Calculated properties

In2GaP2As (Cm), neutral As-on-In antisite (next to 1 As and 3 P), 36-atom cell, from the pure elements | PET-OMat-S (machine-learned potential) | formation energy: 1.64 eV
Sc8Bi3AsTe4 (R-3m), neutral bismuth vacancy defect, 32-atom host supercell, chemical potentials taken from the elemental phases | MACE-MPA-0 (machine-learned potential) | formation energy: 2.52 eV
CaC4O4 (I41/amd), neutral carbon vacancy defect (2-fold site), 36-atom host supercell, chemical potentials taken from the elemental phases | DFT (r2SCAN) | formation energy: 1.38 eV
Sr2H3B5O11 (C2), neutral hydrogen vacancy defect (1-fold site), 42-atom host supercell, chemical potentials taken from the elemental phases | DFT (r2SCAN) | formation energy: 2.90 eV
Mg2Zn4S3Se3 (Cm), neutral sulfur vacancy defect (site 1 of 3), 24-atom host supercell, chemical potentials taken from the elemental phases | DFT-PBEsol | formation energy: 3.79 eV
Ca2BiI (R-3m), neutral iodine vacancy defect, 28-atom host supercell, chemical potentials taken from the elemental phases | DFT-PBEsol | formation energy: 3.68 eV
Ti10PtSb5 (I422), neutral titanium vacancy defect (15-fold site), 32-atom host supercell, chemical potentials taken from the elemental phases | hybrid DFT (HSE06) (remark: doubtful: it includes the strain energy of another functional's geometry) | formation energy: 2.11 eV
In6Ga2TeSe7, neutral Ga-on-Se antisite (site 4 of 7) in a sheet, 32-atom cell, from the pure elements | hybrid DFT (HSE06) (remark: doubtful: it includes the strain energy of another functional's geometry) | formation energy: 3.39 eV